Calculated properties

According to rev-vdW-DF2//r2SCAN+rVV10, the reaction [CHO2]* + Ru(tmm)(CO)3 → [CHO2]Ru(tmm)(CO)2* + CO (Ru(tmm)(CO)3 = tricarbonyl(trimethylenemethane)ruthenium) at a full inhibitor layer of HCOOH (bound by HCOOH + OH* → CHO2* + H2O; 1.4 per nm²) on methyl-terminated amorphous SiO₂ with residual OH (2.8 Si-CH₃ and 1.4 OH per nm²), a model of SiOCH (A = 1.45 nm² per cell) (remark: not checked against measurements; an unconfirmed saddle; one patch of a glass that a learned potential made; the slab may have a lower form) has a transition-state energy (relative to the separated reactants) of 1.48 eV and an activation barrier (from the adsorbed state) of 1.90 eV.